Calculated properties

Compound & Space group & Functional & Energy below which phonons contribute half of the electrical resistivity at 77 K [meV] \\
\hline
SmPdZn & P6̄2m & r²SCAN & 9.8 \\
TiP & P63/mmc & r²SCAN & 25 \\
Tb₄Rh₇Sb₆ & Im3̄m & r²SCAN & 11 \\
Ti₆CN₅ & C2/m & r²SCAN & 25 \\
Y₅RuCu₄ & P4/mmm & r²SCAN & 9.3 \\
Hf₂GaC & P6₃/mmc & r²SCAN & 10 \\
ThRuSi₃ & I4mm & PBEsol + spin-orbit coupling & 15 \\
LaAg₂Zn₃ & P6/mmm & r²SCAN & 8.7 \\
FeB-type LaCu & - & r²SCAN & 8.0 \\
Cu₂PSe₄ & I4̄2m & r²SCAN & 8.2 \\
IrAl₃ & P6₃/mmc & r²SCAN & 12 \\
BaZnSn & P6₃/mmc & r²SCAN & 10 \\
indium(III) antimonide-IV & Cmcm & r²SCAN & 6.7 \\
Cu₇Ge & Fm3̄m & r²SCAN & 15 \\
Pd₅TlP & P4/mmm & r²SCAN & 10 \\
ZrNiBi & F-43m & PBEsol + spin-orbit coupling & 8.7 \\
osmium (Os) & P6₃/mmc & r²SCAN & 19 \\
BaPtSi₃ & I4mm & r²SCAN & 14 \\
Hf₂Au & I4/mmm & r²SCAN & 7.1 \\
Pt5PbSi & P4/mmm & r²SCAN & 8.4 \\
BiIn₃Te₂ & I4/mmm & PBEsol + spin-orbit coupling & 7.9 \\
Ba₂CuAu & Pmc2₁ & PBEsol + spin-orbit coupling & 7.3 \\
SrGaSi & P6̄m2 & r²SCAN & 2.0 \\
LaPdAu4 & P-6m2 & PBEsol + spin-orbit coupling & 6.2 \\